Computed values

Formula  Symmetry  Case  Functional  Bader charge of the Ag atom (defect charge +3) [e]  Bader charge of the Ag atom (defect charge +2) [e]  Bader charge of the Ag atom (defect charge +1) [e]  Bader charge of the Ag atom (defect charge -1) [e]
polar orthorhombic HfO2  Pca2_1  interstitial Ag  r²SCAN  1.05  0.82  0.53  -0.25